Formula	System	Method	Remark	N↑ − N↓ in the atom's Voronoi cell [electrons]	Integrated p spin density inside the atomic PAW sphere [electrons]	Nd↑ − Nd↓ in the atom's PAW sphere [electrons]
diamond cubic Si	point defect Rh(Si), charge 0, spin 1/2, about C3v symmetry, nucleus: Rh with 4 Si at 2.30 to 2.34 Å, part of the defect, 2.34 Å from the atom with the most spin	HSE06	sensitive to the k-mesh	0.238	0.048	0.092